PBEsol on r2SCAN geometries predicts that Pt on Ni's site in NiAl (Pm-3m) (remark: not checked against measurements) has a solution energy (against bulk Pt and bulk Ni) of -0.47 eV.